Simulation summary

monoclinic In2AlP2As (#8) / DFT (PBEsol) / volume per atom 24.4 A^3/atom
orthorhombic MnCoSi (#62), +2% equibiaxial strain in (001) / optB88-vdW / electronic DOS in a window of about ±0.4 eV centered on the Fermi energy 0.694 states/eV per atom / spin polarization ratio near the Fermi energy -20.62 % / maximum site-projected spin moment 2.901 μ_B [experimental value: unstrained MnCoSi (TiNiSi type, Pnma): ordered moment 3 μB (for Mn, approximate)]
orthorhombic Ni2CuTi5 (#44), in the Ni2CuAl5 lattice / r2SCAN+rVV10 / theoretical band gap 0.00 eV
hexagonal FeZn2Al6 (#189), +1% equibiaxial strain in (0001) / HSE06 hybrid DFT / theoretical band gap 0.00 eV
Sn7S2Se2Te3 (C2/m), +1.5% uniaxial strain along [100] / DFT (PBEsol) / total energy per atom referenced to zero strain 1.626 meV per atom / axial stress under uniaxial loading (tensile positive) 1.249 GPa
tetragonal TaRuW2Mo2 (#139), in the TaTiW2Mo2 lattice / r2SCAN meta-GGA / theoretical band gap 0.00 eV
rhombohedral MgTi3Ir4 (#166) / DFT (PBEsol) / lowest zone-centre optic mode frequency (negative when imaginary) 69.46 1/cm
Mn5Pt (C2/m) / DFT (PBEsol) (remark: doubtful; without LO-TO splitting) / highest phonon wavenumber at q = 0 (without LO–TO splitting) 281 1/cm
cubic Sn3NbN (#221) / HSE06 hybrid DFT / theoretical band gap 0.00 eV
Hf2ZrS4Te2 (P3m1) / vdW-DF3-opt1 / formation enthalpy -1.44 eV/atom
rhombohedral PtNi2Ge4 (#166), -2.4% equibiaxial strain in (0001) / r2SCAN meta-GGA / lattice constant a 3.725 Å / lattice parameter c 25.79 Å / ρ 9.690 g cm⁻³ / average nearest-neighbour interatomic distance 2.411 Å / shortest Pt nearest-neighbour distance 2.561 Å / longest Pt–neighbour distance in the first coordination sphere 2.595 Å
trigonal LaMnSbO6 (#149), at a pressure of 3 GPa / PBEsol+U / electron effective mass 1.61 m0
Ir3Co4 (R3m) / HSEsol / theoretical band gap 0.00 eV
trigonal RuCoPbO6 (#163) / r2SCAN meta-GGA / theoretical band gap 0.00 eV
AgPtCu2 (P2/c), -1% biaxial strain in the (001) plane / DFT (PBEsol) / volume per atom 13.6 A^3/atom
cubic Cs2RbBiF6 (#225) / DFT (PBEsol) / theoretical lowest direct bandgap 4.824 eV
hexagonal Sn4C2TeSe (#187), at a pressure of 9 GPa / PBEsol+D3(BJ) (remark: doubtful: it relaxed to a cell whose proportions differ from the given one's by over 8%) / volume per atom 17.5 A^3/atom
LiFeBr2I2 (C2), -1.5% biaxial strain in the (001) plane / HSE06 hybrid DFT / volume per atom 38.6 A^3/atom
orthorhombic Co4CuNiAl2 (#65) / MACE-MPA-0 (machine-learned potential) / volume per atom 11.5 A^3/atom
Cl (Cmce) / RS-DDH / theoretical lowest direct bandgap 6.052 eV
orthorhombic Ru3Ni (#65), in the Fe3Ni lattice / PBEsol+DMFT / theoretical band gap 0.00 eV
orthorhombic Mg5Cd3 (#65), in the Mg5Ag3 lattice / DFT (PBEsol) / electronic DOS in a window of about ±0.2 eV centered on the Fermi energy 0.312 states/eV per atom
rhombohedral MgY2SiO6 (#148) / HSE06+BSE / binding energy E_b of the lowest-energy direct exciton 0.671 eV / E_X (lowest bright state) 6.303 eV / refractive index at λ = 589 nm from the Bethe–Salpeter equation 2.018
cubic VCoSi (#216) / DFT (PBEsol) (remark: without LO-TO splitting) / highest phonon wavenumber at q = 0 (without LO–TO splitting) 374 1/cm
rhombohedral BiFeO3 (#161), +2% biaxial strain in (11-20), no Poisson relaxation / HISS (remark: doubtful: the k-points may have missed a band edge, or a crossing of bands) / theoretical band gap 4.37 eV
monoclinic FeCo4Ni8 (#12) / HSE06 hybrid DFT / electronic DOS in a window of about ±0.4 eV centered on the Fermi energy 0.339 states/eV per atom / spin polarization ratio near the Fermi energy -39.57 % / maximum site-projected spin moment 3.309 μ_B
cubic MgZnC (#216) / HSE06 hybrid DFT / volume per atom 12.1 A^3/atom
tetragonal TaCo5Al4 (#123) / DFT-LDA / electronic DOS in a window of about ±0.2 eV centered on the Fermi energy 0.409 states/eV per atom
tetragonal HfTaGe (#129) / DFT-LDA / theoretical band gap 0.00 eV
Zr4P3O (Cmmm) / rev-vdW-DF2 / electronic DOS in a window of about ±0.2 eV centered on the Fermi energy 0.543 states/eV per atom
Lu3Si7 (Cmmm) / r2SCAN meta-GGA / bulk modulus B 91 GPa
CuS2C2O6Cl6 (P-1) / r2SCAN+D3(BJ) / formation enthalpy -0.71 eV/atom